DFT results

Pt4GeSi (C2/m), neutral Pt-on-Ge antisite, 24-atom cell, from the pure elements
functional: PET-OMAD-S (machine-learned potential)
formation enthalpy: 2.53 eV